r²SCAN+rVV10 gives Ga at the Sn position in TiSnS4 in P2/m, #10 (site fraction 1/4) a mean density of states in a window of roughly ±0.4 eV centred on EF of 0.194 states/eV per atom.